DFT results

Task: estimate the r2SCAN with HSE06 band edges result for Si on the Ga site (Si(Ga)) in Mg2GaPN4 (Pmn2_1).
Answer: no. of unpaired electrons for defect charge +1 0.00, no. of unpaired electrons for defect charge 0 1 and no. of unpaired electrons for defect charge -1 0.00

Q: What does r2SCAN with HSE06 band edges give for a Li antisite on the Tb site (Li(Tb)) in LiTbSe2 (R-3m) (remark: further charges may be stable; 4f levels left out)?
A: The (0/2-) defect level above the top of the valence band is 0.41 eV and the (0/2-) defect level below the bottom of the conduction band is 1.90 eV.